Relaxed structures from a DFT study of these cases:
- the reaction CoCl2* + PMe3(g) → CoCl2(PMe3)* at a top Co atom (originally bonded to 5 O) on bare CoO(100)
- the reaction CoCl2(PMe3)* + 2 H* (on O) → Co vacancy holding 2 H + CoCl2(PMe3)(g) at a top Co atom (originally bonded to 5 O) on bare CoO(100)
- the reaction Co* + 2 HCl(g) + PMe3(g) → Co vacancy holding 2 H + CoCl2(PMe3)(g) at a top Co atom (originally bonded to 5 O) on bare CoO(100)
- the etch reaction CoO(s) + 2 HCl(g) + PMe3(g) → CoCl2(PMe3)(g) + H2O(g) of bulk CoO (Fm-3m)
- a top Co atom (originally bonded to 5 O) carrying 2 Cl (the surface has 2 H on its O atoms) on bare CoO(100)
- a top Co atom (originally bonded to 5 O) carrying 2 Cl and 1 PMe3 (the surface has 2 H on its O atoms) on bare CoO(100)

They can include metastable forms and reference structures, such as a clean host or a free molecule. Learned potentials proposed many of the starting structures, and made any amorphous part.

A slab (C3Cl2Co64H11O64P), relaxed in r2SCAN+rVV10 with the first 32 atoms held:
145
Lattice="11.9444 0 0 2.9861 11.9028 0 0 0 25" pbc="T T F"
Co 1.493 1.45 6.023
Co 4.479 1.45 6.024
Co 7.465 1.45 6.023
Co 10.451 1.45 6.024
O 2.986 2.96 6
O 5.972 2.96 6
O 8.958 2.96 6
O 11.944 2.96 6
Co 1.493 4.425 6.023
Co 4.479 4.425 6.024
Co 7.465 4.425 6.024
Co 10.452 4.425 6.024
O 2.986 5.935 6
O 5.972 5.935 6
O 8.958 5.935 6
O 11.944 5.935 6
Co 4.479 7.401 6.023
Co 7.465 7.401 6.024
Co 10.451 7.401 6.024
Co 13.438 7.401 6.024
O 2.986 8.911 6
O 5.972 8.911 6
O 8.958 8.911 6
O 11.944 8.911 6
Co 4.479 10.377 6.023
Co 7.465 10.377 6.024
Co 10.451 10.377 6.023
Co 13.438 10.377 6.024
O 2.986 11.887 6
O 5.972 11.887 6
O 8.958 11.887 6
O 11.944 11.887 6
Co 2.989 0.026 8.088
Co 5.979 0.024 8.088
Co 8.963 0.02 8.093
Co 11.944 0.026 8.092
O 1.496 1.517 8.117
O 4.482 1.517 8.12
O 7.459 1.522 8.115
O 10.445 1.511 8.107
Co 2.989 3.011 8.103
Co 5.956 3.007 8.111
Co 8.95 3.001 8.092
Co 11.945 3.003 8.096
O 1.487 4.482 8.14
O 4.488 4.496 8.12
O 7.441 4.497 8.128
O 10.444 4.488 8.11
Co 2.991 5.975 8.097
Co 5.944 5.977 8.127
Co 8.952 5.973 8.088
Co 11.957 5.972 8.102
O 4.487 7.482 8.138
O 7.446 7.45 8.123
O 10.456 7.459 8.115
O 13.445 7.482 8.116
Co 2.993 8.937 8.126
Co 5.964 8.948 8.1
Co 8.964 8.943 8.085
Co 11.96 8.938 8.109
O 4.469 10.438 8.123
O 7.469 10.435 8.103
O 10.469 10.435 8.109
O 13.453 10.43 8.128
O 2.997 5.998 10.136
O 3.003 0.029 10.172
O 5.998 0.022 10.182
O 8.952 0.024 10.195
O 11.939 0.029 10.191
Co 1.494 1.527 10.207
Co 4.484 1.525 10.23
Co 7.453 1.523 10.211
Co 10.442 1.51 10.204
O 3.01 3.019 10.224
O 5.928 3.033 10.248
O 8.944 2.982 10.197
O 11.921 2.992 10.189
Co 7.437 4.484 10.22
Co 10.437 4.487 10.198
O 8.945 5.954 10.179
O 11.944 5.999 10.201
Co 7.463 7.47 10.196
Co 10.469 7.463 10.217
O 11.992 8.933 10.233
O 5.988 8.962 10.199
O 8.986 8.954 10.166
Co 10.472 10.437 10.203
Co 13.445 10.437 10.224
Co 4.487 10.453 10.208
Co 7.494 10.451 10.19
Co 1.523 4.546 10.285
Co 4.415 4.538 10.303
O 5.921 5.982 10.336
Co 4.466 7.441 10.32
Co 13.485 7.423 10.272
O 3.003 8.931 10.328
Co 2.991 0.105 12.256
Co 5.987 0.071 12.282
Co 8.962 0.083 12.295
Co 11.928 0.098 12.291
O 4.499 1.447 12.304
O 1.476 1.502 12.316
O 7.476 1.532 12.335
O 10.421 1.546 12.337
Co 2.79 3.017 12.304
Co 6.028 2.962 12.344
Co 11.838 2.994 12.276
Co 8.931 3.054 12.295
O 1.291 4.356 12.331
O 7.453 4.488 12.298
O 10.356 4.528 12.324
Co 11.903 5.856 12.309
Co 8.97 6.038 12.254
O 7.557 7.512 12.256
O 10.431 7.501 12.295
Co 9.008 8.984 12.266
Co 6.074 9.133 12.258
Co 11.876 9.055 12.32
O 7.541 10.458 12.3
O 10.457 10.49 12.326
O 13.429 10.51 12.304
O 4.516 10.572 12.282
Co 6.158 6.071 12.425
O 13.176 7.47 12.42
O 4.696 7.694 12.417
Co 3.028 9.159 12.387
O 4.419 4.203 12.5
H 13.761 7.297 13.172
H 4.301 4.789 13.262
Co 4.886 7.911 14.275
H 8.501 9.61 14.544
H 6.635 11.501 14.518
Cl 5.7 5.863 14.831
Cl 2.829 8.697 14.811
H 8.315 7.995 15.275
H 5.023 11.354 15.263
C 8.087 9.055 15.391
P 6.282 9.297 15.415
C 6.08 11.106 15.375
H 8.543 9.433 16.309
H 6.473 11.563 16.285
C 5.836 8.873 17.137
H 6.016 7.81 17.303
H 4.776 9.074 17.294
H 6.429 9.459 17.842

A slab (C3Cl2Co64H11O64P), relaxed in r2SCAN+rVV10 with the first 32 atoms held:
145
Lattice="11.9444 0 0 2.9861 11.9028 0 0 0 25" pbc="T T F"
Co 1.493 1.45 6.023
Co 4.479 1.45 6.024
Co 7.465 1.45 6.023
Co 10.451 1.45 6.024
O 2.986 2.96 6
O 5.972 2.96 6
O 8.958 2.96 6
O 11.944 2.96 6
Co 1.493 4.425 6.023
Co 4.479 4.425 6.024
Co 7.465 4.425 6.024
Co 10.452 4.425 6.024
O 2.986 5.935 6
O 5.972 5.935 6
O 8.958 5.935 6
O 11.944 5.935 6
Co 4.479 7.401 6.023
Co 7.465 7.401 6.024
Co 10.451 7.401 6.024
Co 13.438 7.401 6.024
O 2.986 8.911 6
O 5.972 8.911 6
O 8.958 8.911 6
O 11.944 8.911 6
Co 4.479 10.377 6.023
Co 7.465 10.377 6.024
Co 10.451 10.377 6.023
Co 13.438 10.377 6.024
O 2.986 11.887 6
O 5.972 11.887 6
O 8.958 11.887 6
O 11.944 11.887 6
Co 2.989 0.026 8.088
Co 5.978 0.024 8.088
Co 8.963 0.02 8.092
Co 11.944 0.025 8.092
O 1.496 1.519 8.117
O 4.482 1.519 8.12
O 7.459 1.524 8.115
O 10.445 1.512 8.107
Co 2.989 3.012 8.103
Co 5.955 3.007 8.111
Co 8.95 3.001 8.092
Co 11.945 3.002 8.096
O 1.486 4.481 8.141
O 4.487 4.495 8.119
O 7.442 4.497 8.128
O 10.445 4.487 8.11
Co 2.991 5.975 8.097
Co 5.945 5.977 8.127
Co 8.952 5.973 8.088
Co 11.957 5.972 8.102
O 7.447 7.449 8.123
O 4.487 7.481 8.139
O 10.457 7.458 8.115
O 13.445 7.48 8.116
Co 2.993 8.937 8.126
Co 5.964 8.948 8.1
Co 8.964 8.943 8.085
Co 11.96 8.938 8.109
O 4.468 10.439 8.122
O 7.47 10.435 8.103
O 10.47 10.435 8.108
O 13.453 10.43 8.128
O 2.997 5.997 10.135
O 3.003 0.031 10.171
O 5.999 0.023 10.181
O 8.952 0.025 10.195
O 11.938 0.03 10.191
Co 1.494 1.527 10.207
Co 4.484 1.525 10.23
Co 7.453 1.523 10.211
Co 10.443 1.509 10.204
O 3.01 3.021 10.226
O 5.927 3.034 10.248
O 8.945 2.981 10.197
O 11.923 2.993 10.189
Co 7.437 4.484 10.219
Co 10.437 4.487 10.197
O 8.946 5.953 10.178
O 11.944 5.998 10.201
Co 7.462 7.47 10.195
Co 10.469 7.464 10.217
O 11.991 8.931 10.232
O 5.986 8.961 10.197
O 8.986 8.954 10.165
Co 10.472 10.437 10.203
Co 13.446 10.436 10.223
Co 4.487 10.452 10.208
Co 7.493 10.451 10.189
Co 1.523 4.547 10.287
Co 4.417 4.538 10.302
O 5.921 5.98 10.334
Co 4.467 7.441 10.319
Co 13.486 7.424 10.27
O 3.003 8.927 10.328
Co 2.991 0.103 12.255
Co 5.987 0.07 12.281
Co 8.962 0.082 12.294
Co 11.929 0.098 12.291
O 4.5 1.445 12.304
O 1.477 1.503 12.316
O 7.477 1.533 12.334
O 10.421 1.546 12.338
Co 2.789 3.018 12.305
Co 6.028 2.961 12.344
Co 11.837 2.993 12.276
Co 8.931 3.054 12.295
O 1.289 4.357 12.332
O 7.452 4.488 12.298
O 10.355 4.527 12.323
Co 11.898 5.857 12.308
Co 8.967 6.037 12.253
O 7.558 7.51 12.253
O 10.432 7.499 12.297
Co 9.008 8.984 12.264
Co 6.074 9.132 12.258
Co 11.876 9.055 12.319
O 7.54 10.458 12.298
O 10.458 10.491 12.326
O 13.426 10.511 12.303
O 4.515 10.573 12.282
Co 6.158 6.073 12.426
O 13.177 7.469 12.413
O 4.698 7.691 12.415
Co 3.028 9.158 12.386
O 4.419 4.202 12.502
H 13.765 7.291 13.162
H 4.304 4.788 13.265
Co 4.887 7.911 14.271
H 8.499 9.614 14.542
H 6.634 11.503 14.517
Cl 5.698 5.862 14.833
Cl 2.827 8.69 14.809
H 8.314 7.999 15.272
H 5.021 11.355 15.258
C 8.086 9.059 15.389
P 6.281 9.299 15.412
C 6.077 11.107 15.373
H 8.542 9.436 16.307
H 6.468 11.565 16.284
C 5.835 8.874 17.133
H 6.016 7.812 17.3
H 4.774 9.074 17.29
H 6.427 9.462 17.838

A slab (C3Cl2Co64H11O64P), relaxed in r2SCAN+rVV10 with the first 32 atoms held:
145
Lattice="11.9444 0 0 2.9861 11.9028 0 0 0 25" pbc="T T F"
Co 1.493 1.45 6.023
Co 4.479 1.45 6.024
Co 7.465 1.45 6.023
Co 10.451 1.45 6.024
O 2.986 2.96 6
O 5.972 2.96 6
O 8.958 2.96 6
O 11.944 2.96 6
Co 1.493 4.425 6.023
Co 4.479 4.425 6.024
Co 7.465 4.425 6.024
Co 10.452 4.425 6.024
O 2.986 5.935 6
O 5.972 5.935 6
O 8.958 5.935 6
O 11.944 5.935 6
Co 4.479 7.401 6.023
Co 7.465 7.401 6.024
Co 10.451 7.401 6.024
Co 13.438 7.401 6.024
O 2.986 8.911 6
O 5.972 8.911 6
O 8.958 8.911 6
O 11.944 8.911 6
Co 4.479 10.377 6.023
Co 7.465 10.377 6.024
Co 10.451 10.377 6.023
Co 13.438 10.377 6.024
O 2.986 11.887 6
O 5.972 11.887 6
O 8.958 11.887 6
O 11.944 11.887 6
Co 2.989 0.026 8.088
Co 5.978 0.024 8.088
Co 8.963 0.02 8.092
Co 11.943 0.026 8.091
O 1.496 1.517 8.117
O 4.481 1.518 8.121
O 7.459 1.523 8.116
O 10.445 1.511 8.107
Co 2.989 3.012 8.104
Co 5.955 3.007 8.111
Co 8.95 3.001 8.092
Co 11.945 3.003 8.096
O 1.487 4.481 8.14
O 4.488 4.495 8.119
O 7.442 4.497 8.128
O 10.445 4.487 8.11
Co 2.991 5.975 8.097
Co 5.945 5.977 8.127
Co 8.952 5.973 8.087
Co 11.957 5.972 8.102
O 4.487 7.482 8.139
O 7.447 7.45 8.123
O 10.456 7.459 8.115
O 13.446 7.481 8.116
Co 2.993 8.937 8.126
Co 5.964 8.948 8.099
Co 8.964 8.943 8.085
Co 11.96 8.938 8.109
O 4.468 10.438 8.123
O 7.469 10.435 8.104
O 10.469 10.436 8.108
O 13.454 10.43 8.129
O 2.998 5.997 10.135
O 3.003 0.029 10.172
O 5.998 0.022 10.181
O 8.951 0.024 10.194
O 11.938 0.029 10.191
Co 1.493 1.527 10.207
Co 4.484 1.525 10.23
Co 7.454 1.523 10.211
Co 10.443 1.509 10.204
O 3.009 3.02 10.226
O 5.927 3.034 10.248
O 8.945 2.981 10.196
O 11.924 2.992 10.189
Co 7.437 4.484 10.219
Co 10.436 4.487 10.197
O 8.946 5.954 10.178
O 11.944 5.999 10.201
Co 7.462 7.47 10.195
Co 10.469 7.463 10.217
O 11.99 8.933 10.233
O 5.985 8.961 10.198
O 8.986 8.955 10.166
Co 10.472 10.437 10.203
Co 13.445 10.436 10.224
Co 4.486 10.453 10.208
Co 7.493 10.451 10.189
Co 1.522 4.548 10.288
Co 4.417 4.538 10.302
O 5.921 5.982 10.334
Co 4.468 7.442 10.317
Co 13.486 7.423 10.27
O 3.005 8.929 10.328
Co 2.991 0.105 12.256
Co 5.988 0.07 12.281
Co 8.963 0.082 12.295
Co 11.929 0.098 12.292
O 4.501 1.445 12.304
O 1.478 1.502 12.316
O 7.477 1.533 12.334
O 10.422 1.544 12.337
Co 2.786 3.02 12.304
Co 6.025 2.961 12.344
Co 11.835 2.994 12.276
Co 8.929 3.053 12.295
O 1.286 4.358 12.334
O 7.45 4.488 12.297
O 10.352 4.527 12.324
Co 11.895 5.858 12.308
Co 8.966 6.035 12.253
O 7.559 7.511 12.254
O 10.432 7.499 12.298
Co 9.008 8.984 12.266
Co 6.073 9.133 12.256
Co 11.876 9.054 12.319
O 7.539 10.458 12.299
O 10.457 10.49 12.326
O 13.427 10.51 12.303
O 4.514 10.572 12.283
Co 6.158 6.074 12.425
O 13.179 7.47 12.412
O 4.699 7.69 12.415
Co 3.027 9.157 12.386
O 4.416 4.202 12.502
H 13.765 7.289 13.161
H 4.303 4.788 13.265
Co 4.887 7.907 14.273
H 8.492 9.629 14.542
H 6.618 11.504 14.525
Cl 5.702 5.86 14.833
Cl 2.828 8.689 14.809
H 8.32 8.01 15.266
H 5.006 11.344 15.265
C 8.085 9.067 15.387
P 6.278 9.295 15.416
C 6.063 11.102 15.38
H 8.541 9.444 16.306
H 6.451 11.56 16.292
C 5.84 8.864 17.138
H 6.034 7.804 17.302
H 4.777 9.05 17.295
H 6.425 9.457 17.843

A slab (C3Cl2Co64H11O64P), relaxed in r2SCAN+rVV10 with the first 32 atoms held:
145
Lattice="11.9444 0 0 2.9861 11.9028 0 0 0 25" pbc="T T F"
Co 1.493 1.45 6.023
Co 4.479 1.45 6.024
Co 7.465 1.45 6.023
Co 10.451 1.45 6.024
O 2.986 2.96 6
O 5.972 2.96 6
O 8.958 2.96 6
O 11.944 2.96 6
Co 1.493 4.425 6.023
Co 4.479 4.425 6.024
Co 7.465 4.425 6.024
Co 10.452 4.425 6.024
O 2.986 5.935 6
O 5.972 5.935 6
O 8.958 5.935 6
O 11.944 5.935 6
Co 4.479 7.401 6.023
Co 7.465 7.401 6.024
Co 10.451 7.401 6.024
Co 13.438 7.401 6.024
O 2.986 8.911 6
O 5.972 8.911 6
O 8.958 8.911 6
O 11.944 8.911 6
Co 4.479 10.377 6.023
Co 7.465 10.377 6.024
Co 10.451 10.377 6.023
Co 13.438 10.377 6.024
O 2.986 11.887 6
O 5.972 11.887 6
O 8.958 11.887 6
O 11.944 11.887 6
Co 0.007 0.022 8.103
Co 2.98 0.025 8.108
Co 5.966 0.027 8.099
Co 8.964 0.017 8.096
O 1.504 1.52 8.131
O 4.47 1.521 8.135
O 7.458 1.514 8.114
O 10.456 1.51 8.112
Co 2.987 3.005 8.12
Co 5.963 3.002 8.11
Co 8.956 2.992 8.087
Co 11.951 2.998 8.101
O 1.498 4.475 8.128
O 4.476 4.472 8.124
O 7.458 4.487 8.115
O 10.45 4.484 8.104
Co 2.992 5.979 8.091
Co 5.957 5.975 8.101
Co 8.954 5.971 8.085
Co 11.956 5.974 8.081
O 4.479 7.483 8.118
O 7.458 7.466 8.111
O 10.45 7.462 8.099
O 13.445 7.48 8.122
Co 2.993 8.944 8.13
Co 5.961 8.947 8.113
Co 11.956 8.948 8.097
Co 8.955 8.958 8.08
O 4.474 10.437 8.138
O 7.455 10.446 8.115
O 10.453 10.446 8.107
O 13.457 10.435 8.127
O 3.01 5.995 10.132
O 2.985 0.037 10.223
O 5.968 0.043 10.209
O 8.952 0.022 10.196
O 11.942 0.021 10.21
Co 1.49 1.532 10.24
Co 4.469 1.545 10.25
Co 7.456 1.513 10.21
Co 10.456 1.505 10.213
O 5.966 3.045 10.233
O 8.953 2.97 10.185
O 11.946 3.007 10.2
Co 7.47 4.485 10.212
Co 10.454 4.477 10.189
O 5.966 5.992 10.206
O 8.964 5.965 10.167
O 11.928 5.98 10.159
Co 7.488 7.487 10.195
Co 10.441 7.489 10.173
O 5.971 8.938 10.232
O 11.952 8.949 10.183
O 8.961 8.981 10.172
Co 10.459 10.449 10.21
Co 13.443 10.428 10.232
Co 7.46 10.46 10.213
O 2.995 3.029 10.335
Co 1.536 4.538 10.25
Co 4.439 4.542 10.271
Co 4.455 7.437 10.289
Co 13.476 7.429 10.262
O 3.008 8.936 10.337
Co 4.475 10.436 10.253
Co 6.276 6.013 12.244
Co 11.829 6.021 12.175
Co 2.958 0.086 12.318
Co 5.961 0.059 12.311
Co 8.958 0.075 12.3
Co 11.928 0.074 12.312
O 1.44 1.521 12.344
O 7.471 1.497 12.342
O 10.439 1.559 12.328
Co 6.044 2.898 12.329
Co 9.001 3.034 12.274
Co 11.906 3.037 12.322
O 1.316 4.517 12.29
O 7.594 4.483 12.312
O 10.428 4.529 12.29
Co 8.987 6.024 12.298
O 7.603 7.527 12.29
O 10.439 7.49 12.257
O 13.275 7.518 12.292
Co 8.988 9.02 12.27
Co 11.919 9.026 12.296
Co 6.05 9.121 12.322
O 4.468 10.496 12.341
O 7.488 10.497 12.33
O 10.444 10.461 12.321
O 13.399 10.519 12.32
O 4.457 1.523 12.361
Co 2.893 2.965 12.445
O 4.858 4.515 12.368
O 4.872 7.507 12.421
Co 2.911 9.053 12.441
H 4.321 4.66 13.171
H 4.342 7.381 13.232
Co 1.772 6.026 13.58
Cl 3.007 4.035 14.623
Cl 2.991 8.015 14.637
H 10.493 4.524 14.699
H 10.482 7.476 14.696
P 12.279 6.005 15.377
H 11.796 3.656 15.529
C 11.181 4.559 15.546
C 11.156 7.431 15.554
H 11.758 8.343 15.564
H 10.619 4.592 16.481
H 10.579 7.372 16.479
H 1.86 5.127 17.023
C 13.166 6.009 16.969
H 1.852 6.896 17.025
H 12.459 6.005 17.801

A slab (C3Cl2Co64H11O64P), relaxed in r2SCAN+rVV10 with the first 32 atoms held:
145
Lattice="11.9444 0 0 2.9861 11.9028 0 0 0 25" pbc="T T F"
Co 1.493 1.45 6.023
Co 4.479 1.45 6.024
Co 7.465 1.45 6.023
Co 10.451 1.45 6.024
O 2.986 2.96 6
O 5.972 2.96 6
O 8.958 2.96 6
O 11.944 2.96 6
Co 1.493 4.425 6.023
Co 4.479 4.425 6.024
Co 7.465 4.425 6.024
Co 10.452 4.425 6.024
O 2.986 5.935 6
O 5.972 5.935 6
O 8.958 5.935 6
O 11.944 5.935 6
Co 4.479 7.401 6.023
Co 7.465 7.401 6.024
Co 10.451 7.401 6.024
Co 13.438 7.401 6.024
O 2.986 8.911 6
O 5.972 8.911 6
O 8.958 8.911 6
O 11.944 8.911 6
Co 4.479 10.377 6.023
Co 7.465 10.377 6.024
Co 10.451 10.377 6.023
Co 13.438 10.377 6.024
O 2.986 11.887 6
O 5.972 11.887 6
O 8.958 11.887 6
O 11.944 11.887 6
Co 0.007 0.022 8.103
Co 2.98 0.025 8.108
Co 5.966 0.027 8.099
Co 8.964 0.018 8.096
O 1.504 1.52 8.131
O 4.47 1.522 8.136
O 7.458 1.514 8.114
O 10.457 1.509 8.112
Co 2.987 3.005 8.12
Co 5.963 3.002 8.109
Co 8.956 2.992 8.087
Co 11.951 2.998 8.101
O 1.498 4.475 8.129
O 4.476 4.472 8.126
O 7.458 4.487 8.115
O 10.45 4.483 8.104
Co 2.992 5.979 8.091
Co 5.958 5.974 8.1
Co 8.954 5.971 8.085
Co 11.956 5.974 8.081
O 4.479 7.483 8.118
O 7.457 7.466 8.111
O 10.45 7.463 8.099
O 13.445 7.48 8.122
Co 2.993 8.943 8.13
Co 5.961 8.947 8.112
Co 11.955 8.948 8.097
Co 8.956 8.958 8.08
O 4.473 10.437 8.137
O 7.455 10.446 8.115
O 10.452 10.446 8.107
O 13.458 10.435 8.127
O 3.011 5.994 10.132
O 2.985 0.037 10.222
O 5.967 0.044 10.209
O 8.952 0.022 10.196
O 11.942 0.02 10.209
Co 1.491 1.532 10.24
Co 4.469 1.545 10.25
Co 7.456 1.513 10.209
Co 10.456 1.505 10.213
O 5.965 3.046 10.233
O 8.952 2.97 10.185
O 11.946 3.007 10.199
Co 7.47 4.485 10.211
Co 10.453 4.477 10.189
O 5.966 5.991 10.204
O 8.963 5.965 10.167
O 11.928 5.98 10.159
Co 7.487 7.487 10.194
Co 10.44 7.488 10.173
O 5.97 8.937 10.231
O 11.951 8.949 10.183
O 8.961 8.981 10.171
Co 10.459 10.45 10.21
Co 13.443 10.428 10.231
Co 7.46 10.46 10.213
O 2.994 3.03 10.334
Co 1.537 4.539 10.25
Co 4.439 4.542 10.268
Co 4.454 7.436 10.287
Co 13.476 7.429 10.262
O 3.008 8.935 10.336
Co 4.475 10.435 10.253
Co 6.274 6.012 12.24
Co 11.828 6.021 12.175
Co 2.958 0.086 12.318
Co 5.961 0.059 12.311
Co 8.958 0.075 12.3
Co 11.929 0.074 12.311
O 1.44 1.521 12.343
O 7.471 1.497 12.341
O 10.439 1.559 12.328
Co 6.044 2.899 12.329
Co 9.001 3.034 12.275
Co 11.904 3.037 12.321
O 1.314 4.517 12.29
O 7.592 4.483 12.312
O 10.427 4.528 12.288
Co 8.985 6.024 12.298
O 7.601 7.527 12.289
O 10.438 7.49 12.258
O 13.274 7.517 12.292
Co 8.988 9.02 12.27
Co 11.919 9.026 12.296
Co 6.051 9.119 12.321
O 4.469 10.495 12.34
O 7.488 10.497 12.329
O 10.444 10.461 12.321
O 13.4 10.519 12.319
O 4.458 1.523 12.36
Co 2.893 2.965 12.444
O 4.855 4.514 12.364
O 4.87 7.505 12.416
Co 2.911 9.053 12.441
H 4.319 4.662 13.168
H 4.34 7.379 13.227
Co 1.772 6.024 13.579
Cl 3.005 4.041 14.622
Cl 2.995 8.017 14.636
H 10.448 4.602 14.702
H 10.528 7.552 14.692
P 12.279 6.031 15.377
H 11.72 3.698 15.539
C 11.135 4.622 15.55
C 11.202 7.492 15.55
H 11.833 8.384 15.555
H 10.573 4.678 16.484
H 10.624 7.456 16.475
H 1.822 5.099 17.027
C 13.167 6.007 16.968
H 1.89 6.866 17.018
H 12.46 6.038 17.8

A slab (C3Cl2Co64H11O64P), relaxed in r2SCAN+rVV10 with the first 32 atoms held:
145
Lattice="11.9444 0 0 2.9861 11.9028 0 0 0 25" pbc="T T F"
Co 1.493 1.45 6.023
Co 4.479 1.45 6.024
Co 7.465 1.45 6.023
Co 10.451 1.45 6.024
O 2.986 2.96 6
O 5.972 2.96 6
O 8.958 2.96 6
O 11.944 2.96 6
Co 1.493 4.425 6.023
Co 4.479 4.425 6.024
Co 7.465 4.425 6.024
Co 10.452 4.425 6.024
O 2.986 5.935 6
O 5.972 5.935 6
O 8.958 5.935 6
O 11.944 5.935 6
Co 4.479 7.401 6.023
Co 7.465 7.401 6.024
Co 10.451 7.401 6.024
Co 13.438 7.401 6.024
O 2.986 8.911 6
O 5.972 8.911 6
O 8.958 8.911 6
O 11.944 8.911 6
Co 4.479 10.377 6.023
Co 7.465 10.377 6.024
Co 10.451 10.377 6.023
Co 13.438 10.377 6.024
O 2.986 11.887 6
O 5.972 11.887 6
O 8.958 11.887 6
O 11.944 11.887 6
Co 2.988 0.028 8.095
Co 5.968 0.023 8.095
Co 8.961 0.022 8.095
Co 11.945 0.025 8.097
O 1.501 1.523 8.131
O 4.471 1.523 8.124
O 7.463 1.511 8.115
O 10.458 1.513 8.117
Co 2.989 3.011 8.122
Co 5.966 3.003 8.105
Co 8.96 2.997 8.089
Co 11.954 3.006 8.107
O 1.499 4.474 8.126
O 4.481 4.48 8.141
O 7.459 4.493 8.111
O 10.457 4.488 8.114
Co 2.99 5.976 8.093
Co 5.957 5.975 8.118
Co 8.96 5.973 8.089
Co 11.954 5.966 8.102
O 4.488 7.474 8.128
O 7.46 7.464 8.11
O 10.457 7.464 8.112
O 13.428 7.474 8.106
Co 2.988 8.939 8.102
Co 5.956 8.944 8.107
Co 11.95 8.947 8.102
Co 8.957 8.952 8.086
O 4.471 10.447 8.115
O 7.455 10.437 8.116
O 10.457 10.44 8.111
O 13.439 10.44 8.119
O 2.966 5.999 10.137
O 3.005 0.041 10.198
O 5.979 0.015 10.193
O 8.966 0.013 10.208
O 11.945 0.028 10.207
Co 1.503 1.539 10.228
Co 4.49 1.535 10.225
Co 7.461 1.516 10.213
Co 10.465 1.513 10.211
O 5.964 3.006 10.213
O 8.973 2.969 10.181
O 11.957 3.047 10.232
Co 7.459 4.486 10.192
Co 10.443 4.482 10.217
O 8.965 5.974 10.182
O 11.943 5.974 10.214
Co 13.452 7.423 10.23
Co 7.451 7.48 10.185
Co 10.442 7.483 10.2
O 2.957 8.946 10.208
O 11.955 8.938 10.229
O 5.931 8.951 10.219
O 8.963 8.964 10.18
Co 7.457 10.441 10.216
Co 10.454 10.448 10.206
Co 13.435 10.44 10.224
Co 4.496 10.463 10.2
O 2.98 3.033 10.326
Co 1.538 4.536 10.276
Co 4.44 4.545 10.283
O 5.972 5.998 10.252
Co 4.436 7.418 10.315
O 7.485 7.519 12.241
Co 3.089 9.114 12.219
Co 0.022 0.063 12.312
Co 3.017 0.07 12.301
Co 5.995 0.075 12.296
Co 8.963 0.097 12.299
O 1.489 1.505 12.306
O 4.55 1.487 12.314
O 10.446 1.512 12.339
O 7.479 1.554 12.317
Co 11.882 2.909 12.314
Co 8.921 3.043 12.283
Co 5.997 3.056 12.33
O 4.581 4.525 12.334
O 7.498 4.491 12.253
O 10.329 4.515 12.317
Co 8.922 6.033 12.266
Co 11.687 6.026 12.28
O 13.199 7.521 12.335
O 10.383 7.557 12.322
Co 5.986 9.003 12.318
Co 8.938 9.025 12.285
Co 11.875 9.108 12.313
O 4.534 10.53 12.317
O 7.478 10.455 12.311
O 10.452 10.516 12.337
O 13.467 10.46 12.347
Co 3.075 2.892 12.436
O 13.076 4.528 12.422
Co 6.147 6.013 12.401
O 4.43 7.623 12.411
H 1.929 7.149 12.932
H 1.675 4.559 13.233
Co 3.972 5.98 13.516
Cl 2.88 3.442 14.678
H 12.18 6.931 14.669
H 14.081 9.04 14.661
Cl 5.96 6.111 14.768
P 2.589 6.725 15.272
H 12.557 5.332 15.364
C 12.741 6.405 15.446
H 3.745 8.842 15.389
C 2.698 8.54 15.457
H 12.39 6.753 16.42
H 2.293 8.861 16.42
H 3.172 5.042 16.888
C 3.237 6.128 16.863
H 4.283 6.414 16.949
H 2.659 6.56 17.682
